Relaxed structures from a DFT study of the reaction GeH4(g) → GeH3* + H* (dissociative adsorption; GeH3 goes to the In atom and H to the N atom) at two bonded surface atoms (bare In and bare N) on clean InN(10-10)

They can include metastable forms and reference structures, such as a clean host or a free molecule. Learned potentials proposed many of the starting structures, and made any amorphous part.

A slab (GeH20In48N48), relaxed in r2SCAN+rVV10 with the first 48 atoms held:
117
Lattice="14.1508 0 0 0 11.4112 0 0 0 25" pbc="T T F"
H 0 5.147 6
H 3.538 5.147 6
H 7.075 5.147 6
H 10.613 5.147 6
H 0 10.852 6
H 3.538 10.852 6
H 7.075 10.852 6
H 10.613 10.852 6
H 0 2.487 6.701
H 3.538 2.487 6.701
H 7.075 2.487 6.701
H 10.613 2.487 6.701
H 0 8.193 6.701
H 3.538 8.193 6.701
H 7.075 8.193 6.701
H 10.613 8.193 6.701
In 0 0 7.658
In 3.538 0 7.658
In 7.075 0 7.658
In 10.613 0 7.658
N 0 2.165 7.658
N 3.538 2.165 7.658
N 7.075 2.165 7.658
N 10.613 2.165 7.658
In 0 5.706 7.658
In 3.538 5.706 7.658
In 7.075 5.706 7.658
In 10.613 5.706 7.658
N 0 7.87 7.658
N 3.538 7.87 7.658
N 7.075 7.87 7.658
N 10.613 7.87 7.658
In 1.769 2.853 8.68
In 5.307 2.853 8.68
In 8.844 2.853 8.68
In 12.382 2.853 8.68
N 1.769 5.018 8.68
N 5.307 5.018 8.68
N 8.844 5.018 8.68
N 12.382 5.018 8.68
In 1.769 8.558 8.68
In 5.307 8.558 8.68
In 8.844 8.558 8.68
In 12.382 8.558 8.68
N 1.769 10.723 8.68
N 5.307 10.723 8.68
N 8.844 10.723 8.68
N 12.382 10.723 8.68
N 1.772 2.131 10.704
N 5.306 2.129 10.701
N 8.84 2.132 10.705
N 12.382 2.129 10.703
In 1.769 5.654 10.737
In 5.306 5.655 10.736
In 8.844 5.654 10.737
In 12.382 5.655 10.737
N 1.768 7.835 10.703
N 5.306 7.835 10.702
N 8.846 7.834 10.702
N 12.382 7.835 10.703
In 1.77 11.363 10.738
In 5.305 11.363 10.735
In 8.845 11.364 10.735
In 12.382 11.361 10.738
In 0.001 2.845 11.695
In 3.543 2.846 11.703
In 7.069 2.847 11.704
In 10.612 2.845 11.695
In 3.537 8.55 11.694
In 7.076 8.547 11.692
In 0 8.551 11.696
In 10.613 8.551 11.696
N 0 4.998 11.767
N 3.538 5 11.765
N 7.075 5.001 11.765
N 10.613 4.998 11.767
N 0.001 10.705 11.769
N 3.539 10.703 11.771
N 7.075 10.701 11.762
N 10.612 10.705 11.77
N -0.001 2.115 13.78
N 3.542 2.119 13.778
N 7.067 2.119 13.78
N 10.612 2.115 13.78
N 0.001 7.822 13.78
N 3.537 7.819 13.778
N 7.077 7.819 13.776
N 10.612 7.822 13.78
In 0.002 5.666 13.882
In 3.546 5.661 13.882
In 7.066 5.66 13.882
In 10.611 5.666 13.883
In 0.002 11.372 13.886
In 3.54 11.377 13.883
In 7.077 11.376 13.866
In 10.612 11.372 13.886
In 1.772 3 14.54
In 8.839 2.999 14.54
In 12.381 3.002 14.544
In 1.771 8.707 14.544
In 5.307 8.704 14.536
In 8.843 8.707 14.542
In 12.383 8.705 14.545
In 5.304 2.985 14.613
N 1.771 5.019 14.822
N 5.306 5.021 14.834
N 8.841 5.018 14.822
N 12.382 5.022 14.824
N 1.773 10.727 14.831
N 5.313 10.725 14.834
N 8.838 10.728 14.832
N 12.382 10.725 14.827
H 5.125 1.964 16.537
H 7.201 0.627 16.856
Ge 5.889 1.017 17.511
H 4.974 11.268 17.826
H 6.133 1.887 18.743

A slab (GeH20In48N48), relaxed in r2SCAN+rVV10 with the first 48 atoms held:
117
Lattice="14.1508 0 0 0 11.4112 0 0 0 25" pbc="T T F"
H 0 5.147 6
H 3.538 5.147 6
H 7.075 5.147 6
H 10.613 5.147 6
H 0 10.852 6
H 3.538 10.852 6
H 7.075 10.852 6
H 10.613 10.852 6
H 0 2.487 6.701
H 3.538 2.487 6.701
H 7.075 2.487 6.701
H 10.613 2.487 6.701
H 0 8.193 6.701
H 3.538 8.193 6.701
H 7.075 8.193 6.701
H 10.613 8.193 6.701
In 0 0 7.658
In 3.538 0 7.658
In 7.075 0 7.658
In 10.613 0 7.658
N 0 2.165 7.658
N 3.538 2.165 7.658
N 7.075 2.165 7.658
N 10.613 2.165 7.658
In 0 5.706 7.658
In 3.538 5.706 7.658
In 7.075 5.706 7.658
In 10.613 5.706 7.658
N 0 7.87 7.658
N 3.538 7.87 7.658
N 7.075 7.87 7.658
N 10.613 7.87 7.658
In 1.769 2.853 8.68
In 5.307 2.853 8.68
In 8.844 2.853 8.68
In 12.382 2.853 8.68
N 1.769 5.018 8.68
N 5.307 5.018 8.68
N 8.844 5.018 8.68
N 12.382 5.018 8.68
In 1.769 8.558 8.68
In 5.307 8.558 8.68
In 8.844 8.558 8.68
In 12.382 8.558 8.68
N 1.769 10.723 8.68
N 5.307 10.723 8.68
N 8.844 10.723 8.68
N 12.382 10.723 8.68
N 1.771 2.131 10.705
N 5.307 2.13 10.702
N 8.844 2.13 10.702
N 12.379 2.131 10.705
In 1.77 5.654 10.737
In 5.306 5.654 10.736
In 8.845 5.654 10.736
In 12.381 5.654 10.737
N 1.769 7.835 10.703
N 5.305 7.835 10.702
N 8.847 7.834 10.702
N 12.382 7.835 10.703
In 1.77 11.362 10.738
In 5.305 11.363 10.734
In 8.846 11.363 10.735
In 12.381 11.363 10.738
In 0 2.845 11.696
In 3.542 2.844 11.702
In 7.076 2.848 11.698
In 10.608 2.846 11.703
In 7.076 8.545 11.691
In 0 8.552 11.695
In 3.537 8.552 11.695
In 10.614 8.551 11.696
N 0 4.998 11.767
N 3.538 4.997 11.767
N 7.075 5.002 11.765
N 10.613 4.999 11.768
N 0 10.706 11.769
N 3.539 10.706 11.771
N 7.075 10.698 11.758
N 10.612 10.705 11.771
N 0 2.117 13.781
N 3.543 2.117 13.789
N 7.073 2.119 13.766
N 10.607 2.118 13.788
N -0.001 7.822 13.778
N 3.538 7.822 13.778
N 7.077 7.821 13.776
N 10.61 7.821 13.78
In -0.001 5.667 13.881
In 3.544 5.666 13.882
In 7.077 5.663 13.882
In 10.604 5.664 13.885
In 0.001 11.373 13.885
In 3.54 11.374 13.888
In 7.075 11.375 13.858
In 10.611 11.375 13.887
In 1.77 3.005 14.542
In 12.38 3.003 14.544
In 1.769 8.706 14.543
In 5.309 8.707 14.537
In 8.843 8.712 14.54
In 12.38 8.705 14.543
In 5.313 2.998 14.571
In 8.835 2.989 14.578
N 1.771 5.024 14.824
N 5.309 5.025 14.832
N 8.842 5.019 14.832
N 12.38 5.023 14.823
N 1.77 10.725 14.829
N 5.315 10.727 14.832
N 8.836 10.732 14.834
N 12.381 10.725 14.827
H 5.832 2.242 16.818
H 8.279 2.185 16.773
H 7.017 0.077 17.244
Ge 7.053 1.568 17.477
H 7.098 1.986 18.937

A slab (GeH20In48N48), relaxed in r2SCAN+rVV10 with the first 48 atoms held:
117
Lattice="14.1508 0 0 0 11.4112 0 0 0 25" pbc="T T F"
H 0 5.147 6
H 3.538 5.147 6
H 7.075 5.147 6
H 10.613 5.147 6
H 0 10.852 6
H 3.538 10.852 6
H 7.075 10.852 6
H 10.613 10.852 6
H 0 2.487 6.701
H 3.538 2.487 6.701
H 7.075 2.487 6.701
H 10.613 2.487 6.701
H 0 8.193 6.701
H 3.538 8.193 6.701
H 7.075 8.193 6.701
H 10.613 8.193 6.701
In 0 0 7.658
In 3.538 0 7.658
In 7.075 0 7.658
In 10.613 0 7.658
N 0 2.165 7.658
N 3.538 2.165 7.658
N 7.075 2.165 7.658
N 10.613 2.165 7.658
In 0 5.706 7.658
In 3.538 5.706 7.658
In 7.075 5.706 7.658
In 10.613 5.706 7.658
N 0 7.87 7.658
N 3.538 7.87 7.658
N 7.075 7.87 7.658
N 10.613 7.87 7.658
In 1.769 2.853 8.68
In 5.307 2.853 8.68
In 8.844 2.853 8.68
In 12.382 2.853 8.68
N 1.769 5.018 8.68
N 5.307 5.018 8.68
N 8.844 5.018 8.68
N 12.382 5.018 8.68
In 1.769 8.558 8.68
In 5.307 8.558 8.68
In 8.844 8.558 8.68
In 12.382 8.558 8.68
N 1.769 10.723 8.68
N 5.307 10.723 8.68
N 8.844 10.723 8.68
N 12.382 10.723 8.68
N 1.772 2.131 10.704
N 5.307 2.129 10.701
N 8.84 2.132 10.705
N 12.382 2.129 10.703
In 1.769 5.654 10.737
In 5.306 5.655 10.736
In 8.844 5.654 10.737
In 12.382 5.655 10.737
N 1.768 7.835 10.703
N 5.306 7.835 10.702
N 8.846 7.834 10.702
N 12.382 7.836 10.703
In 1.77 11.363 10.738
In 5.305 11.363 10.735
In 8.845 11.364 10.735
In 12.382 11.361 10.738
In 0.001 2.845 11.695
In 3.543 2.846 11.703
In 7.069 2.847 11.704
In 10.612 2.845 11.695
In 3.537 8.55 11.694
In 7.076 8.547 11.692
In 0 8.551 11.696
In 10.613 8.551 11.696
N 0 4.998 11.767
N 3.538 5 11.765
N 7.075 5.001 11.765
N 10.613 4.998 11.767
N 0.001 10.705 11.769
N 3.539 10.703 11.771
N 7.075 10.701 11.763
N 10.612 10.705 11.77
N -0.001 2.115 13.78
N 3.542 2.119 13.778
N 7.067 2.119 13.78
N 10.612 2.115 13.78
N 0.001 7.822 13.78
N 3.537 7.82 13.778
N 7.077 7.819 13.776
N 10.612 7.822 13.78
In 0.002 5.666 13.882
In 3.546 5.661 13.882
In 7.066 5.661 13.881
In 10.611 5.666 13.882
In 0.002 11.372 13.886
In 3.54 11.377 13.883
In 7.077 11.376 13.866
In 10.611 11.372 13.886
In 1.772 3 14.54
In 8.839 2.999 14.54
In 12.381 3.002 14.544
In 1.771 8.707 14.545
In 5.307 8.704 14.536
In 8.843 8.707 14.542
In 12.383 8.705 14.545
In 5.304 2.985 14.613
N 1.771 5.019 14.822
N 5.307 5.021 14.834
N 8.841 5.019 14.822
N 12.382 5.022 14.824
N 1.773 10.727 14.831
N 5.313 10.725 14.834
N 8.838 10.728 14.832
N 12.382 10.725 14.827
H 5.12 1.963 16.535
H 7.2 0.632 16.855
Ge 5.888 1.021 17.511
H 4.977 11.27 17.83
H 6.132 1.895 18.739

A slab (GeH20In48N48), relaxed in r2SCAN+rVV10 with the first 48 atoms held:
117
Lattice="14.1508 0 0 0 11.4112 0 0 0 25" pbc="T T F"
H 0 5.147 6
H 3.538 5.147 6
H 7.075 5.147 6
H 10.613 5.147 6
H 0 10.852 6
H 3.538 10.852 6
H 7.075 10.852 6
H 10.613 10.852 6
H 0 2.487 6.701
H 3.538 2.487 6.701
H 7.075 2.487 6.701
H 10.613 2.487 6.701
H 0 8.193 6.701
H 3.538 8.193 6.701
H 7.075 8.193 6.701
H 10.613 8.193 6.701
In 0 0 7.658
In 3.538 0 7.658
In 7.075 0 7.658
In 10.613 0 7.658
N 0 2.165 7.658
N 3.538 2.165 7.658
N 7.075 2.165 7.658
N 10.613 2.165 7.658
In 0 5.706 7.658
In 3.538 5.706 7.658
In 7.075 5.706 7.658
In 10.613 5.706 7.658
N 0 7.87 7.658
N 3.538 7.87 7.658
N 7.075 7.87 7.658
N 10.613 7.87 7.658
In 1.769 2.853 8.68
In 5.307 2.853 8.68
In 8.844 2.853 8.68
In 12.382 2.853 8.68
N 1.769 5.018 8.68
N 5.307 5.018 8.68
N 8.844 5.018 8.68
N 12.382 5.018 8.68
In 1.769 8.558 8.68
In 5.307 8.558 8.68
In 8.844 8.558 8.68
In 12.382 8.558 8.68
N 1.769 10.723 8.68
N 5.307 10.723 8.68
N 8.844 10.723 8.68
N 12.382 10.723 8.68
N 1.772 2.131 10.706
N 5.306 2.13 10.701
N 8.844 2.13 10.702
N 12.379 2.131 10.705
In 1.77 5.654 10.737
In 5.306 5.654 10.736
In 8.845 5.654 10.736
In 12.381 5.654 10.737
N 1.769 7.835 10.703
N 5.304 7.834 10.702
N 8.847 7.834 10.702
N 12.382 7.835 10.703
In 1.77 11.363 10.738
In 5.304 11.363 10.734
In 8.847 11.364 10.734
In 12.382 11.363 10.738
In 0 2.845 11.696
In 3.543 2.845 11.704
In 7.075 2.847 11.699
In 10.608 2.844 11.703
In 7.076 8.546 11.691
In 0 8.551 11.695
In 3.537 8.551 11.695
In 10.614 8.552 11.695
N 0 4.999 11.767
N 3.538 4.998 11.768
N 7.075 5.001 11.764
N 10.613 4.998 11.767
N 0 10.705 11.769
N 3.539 10.705 11.771
N 7.075 10.699 11.757
N 10.612 10.706 11.771
N 0 2.116 13.781
N 3.544 2.117 13.789
N 7.075 2.118 13.765
N 10.606 2.117 13.79
N 0 7.822 13.78
N 3.538 7.821 13.779
N 7.075 7.82 13.774
N 10.613 7.822 13.779
In 0 5.666 13.883
In 3.545 5.664 13.883
In 7.075 5.662 13.879
In 10.607 5.664 13.882
In 0.001 11.373 13.886
In 3.541 11.374 13.887
In 7.076 11.374 13.857
In 10.61 11.374 13.888
In 1.771 3.002 14.544
In 12.38 3.001 14.545
In 1.77 8.706 14.544
In 5.308 8.707 14.537
In 8.843 8.706 14.539
In 12.382 8.707 14.544
In 5.315 2.993 14.579
In 8.835 2.995 14.574
N 1.771 5.022 14.824
N 5.309 5.022 14.831
N 8.842 5.023 14.829
N 12.38 5.022 14.824
N 1.771 10.726 14.83
N 5.315 10.728 14.832
N 8.836 10.727 14.832
N 12.381 10.727 14.829
H 5.777 2.155 16.755
H 8.23 2.218 16.806
H 7.046 0.056 17.238
Ge 7.008 1.548 17.466
H 6.963 1.971 18.925

A slab (GeH20In48N48), relaxed in r2SCAN+rVV10 with the first 48 atoms held:
117
Lattice="14.1508 0 0 0 11.4112 0 0 0 25" pbc="T T F"
H 0 5.147 6
H 3.538 5.147 6
H 7.075 5.147 6
H 10.613 5.147 6
H 0 10.852 6
H 3.538 10.852 6
H 7.075 10.852 6
H 10.613 10.852 6
H 0 2.487 6.701
H 3.538 2.487 6.701
H 7.075 2.487 6.701
H 10.613 2.487 6.701
H 0 8.193 6.701
H 3.538 8.193 6.701
H 7.075 8.193 6.701
H 10.613 8.193 6.701
In 0 0 7.658
In 3.538 0 7.658
In 7.075 0 7.658
In 10.613 0 7.658
N 0 2.165 7.658
N 3.538 2.165 7.658
N 7.075 2.165 7.658
N 10.613 2.165 7.658
In 0 5.706 7.658
In 3.538 5.706 7.658
In 7.075 5.706 7.658
In 10.613 5.706 7.658
N 0 7.87 7.658
N 3.538 7.87 7.658
N 7.075 7.87 7.658
N 10.613 7.87 7.658
In 1.769 2.853 8.68
In 5.307 2.853 8.68
In 8.844 2.853 8.68
In 12.382 2.853 8.68
N 1.769 5.018 8.68
N 5.307 5.018 8.68
N 8.844 5.018 8.68
N 12.382 5.018 8.68
In 1.769 8.558 8.68
In 5.307 8.558 8.68
In 8.844 8.558 8.68
In 12.382 8.558 8.68
N 1.769 10.723 8.68
N 5.307 10.723 8.68
N 8.844 10.723 8.68
N 12.382 10.723 8.68
N 1.77 2.13 10.703
N 5.307 2.129 10.702
N 8.844 2.13 10.702
N 12.383 2.13 10.703
In 1.77 5.655 10.737
In 5.307 5.655 10.737
In 8.844 5.655 10.737
In 12.383 5.655 10.738
N 1.769 7.835 10.703
N 5.307 7.835 10.703
N 8.845 7.835 10.703
N 12.382 7.835 10.703
In 1.77 11.362 10.737
In 5.307 11.361 10.737
In 8.844 11.362 10.737
In 12.382 11.361 10.737
In 0.001 2.845 11.695
In 3.54 2.845 11.698
In 7.074 2.846 11.697
In 10.613 2.845 11.694
In 3.538 8.55 11.695
In 7.076 8.55 11.695
In 0.001 8.551 11.696
In 10.613 8.551 11.696
N 0.001 4.999 11.769
N 3.538 4.999 11.767
N 7.076 4.999 11.768
N 10.613 4.999 11.769
N 0.001 10.705 11.768
N 3.538 10.703 11.767
N 7.076 10.703 11.767
N 10.613 10.705 11.768
N 0.001 2.116 13.78
N 3.537 2.116 13.775
N 7.079 2.116 13.773
N 10.615 2.116 13.779
N 0.001 7.821 13.781
N 3.538 7.82 13.779
N 7.076 7.82 13.78
N 10.613 7.821 13.781
In 0.004 5.667 13.885
In 3.549 5.663 13.884
In 7.065 5.663 13.884
In 10.611 5.667 13.885
In 0.001 11.373 13.884
In 3.537 11.373 13.882
In 7.078 11.374 13.881
In 10.613 11.373 13.883
In 1.772 3.002 14.542
In 8.844 3.002 14.539
In 12.383 3.003 14.544
In 1.771 8.707 14.544
In 5.307 8.709 14.54
In 8.843 8.707 14.544
In 12.383 8.707 14.545
In 5.308 2.98 14.569
N 1.774 5.022 14.83
N 5.306 5.014 14.838
N 8.841 5.021 14.829
N 12.383 5.022 14.826
N 1.77 10.726 14.83
N 5.307 10.728 14.826
N 8.845 10.727 14.829
N 12.383 10.726 14.827
H 5.321 2.181 16.682
H 3.908 3.928 17.716
H 6.422 4.072 17.833
Ge 5.209 3.167 17.882
H 5.2 2.278 19.118
